Simulation summary

| compound | symmetry | case | functional | remark | result |
|---|---|---|---|---|---|
| La5YAg4 | P4/mmm | - | PBEsol | - | electronic density of states near the Fermi level (within about 0.2 eV) 1.210 states/eV per atom |
| NbCo6Al5 | Cmmm | (010) surface plane, 18.3-Å-thick slab | r²SCAN | - | electronic density of states near the Fermi level (within about 0.2 eV) 0.431 states/eV per atom; spin polarization around the Fermi energy 38.35 %; maximum atom-resolved spin moment 0.855 μ_B |
| Fe3Pd5 | P4/mmm | (110) surface plane, 9.6-Å-thick slab | HSEsol | - | electronic density of states near the Fermi level (within about 0.2 eV) 0.263 states/eV per atom; spin polarization around the Fermi energy -35.92 %; maximum atom-resolved spin moment 3.652 μ_B |
| Sn6AsTe3S2 | C2/m | (010) surface plane, 12.7-Å-thick slab | r²SCAN | - | electronic density of states near the Fermi level (within about 0.2 eV) 0.286 states/eV per atom |
| Ti2Rh4Ni2B | I4/mmm | (101) surface plane, 8.8-Å-thick slab | r2SCAN+rVV10 | - | electronic density of states near the Fermi level (within about 0.2 eV) 0.931 states/eV per atom |
| Mo2Rh2Pt5 | C2/m | (100) surface plane, 16.5-Å-thick slab | PBEsol | - | electronic density of states near the Fermi level (within about 0.2 eV) 0.938 states/eV per atom |
| Sc3RhCo2Ge3 | Amm2 | - | r²SCAN | - | electronic density of states near the Fermi level (within about 0.2 eV) 0.420 states/eV per atom |
| Au2In | Cmc21 | (100) surface plane, 4.4-Å-thick slab | vdW-DF-cx | doubtful: the cells may differ in a second way, such as a distortion that only some of them made, so their differences needn't come from the stated change | electronic density of states near the Fermi level (within about 0.2 eV) 0.319 states/eV per atom |
| Ir2Si | Pnma | (100) surface plane, 5.3-Å-thick slab | HSEsol | doubtful | electronic density of states near the Fermi level (within about 0.2 eV) 0.460 states/eV per atom |
| HfAgZn | - | film, in (10-10) orientation,, film thickness ~13 Å, plane indexed on the ordered lattice, Cd replacing the outermost Ag atoms | optB88-vdW | - | electronic density of states near the Fermi level (within about 0.2 eV) 0.783 states/eV per atom |
| HfPd4Al3 | R-3m | - | r²SCAN | - | electronic density of states near the Fermi level (within about 0.2 eV) 0.442 states/eV per atom |
| ZrAl2Si | I4/mmm | (100) surface plane, 3.8-Å-thick slab | r²SCAN | - | electronic density of states near the Fermi level (within about 0.2 eV) 0.877 states/eV per atom |